When the reaction O-H* + SnMe(NMe2)3 → O-Sn(NMe2)3* + CH4 (first ligand exchange) on α-cristobalite SiO2(101) with 4.9 single silanols per nm² (1.63 nm² cell) is calculated with rev-vdW-DF2//r²SCAN+rVV10 (remark: r2SCAN+rVV10 missed its lab check on barriers; a barrierless path may exist), the transition-state energy above the adsorbed reactants is 1.44 eV, the E_TS relative to the separated reactants is 0.10 eV and the reverse barrier from the adsorbed products is 1.83 eV. We ran r²SCAN ΔSCF on r²SCAN+rVV10 geometries on an F atom (bonded to Cl, and to Hf of the surface) of intact adsorbed ClF3 on fluorinated monoclinic HfO2(001), with 7.6 bridging F per nm² (coverage 0.95 per nm²) (remark: not checked against measurements; one of several forms of this termination; the surface is metastable, as it has a lower form; at best metastable, as a reacted form is lower) and found that its initial-state part of the F 1s shift (relative to F bonded to Cl in gaseous ClF3, 1.71 Å from its heavy neighbour) is 0.93 eV.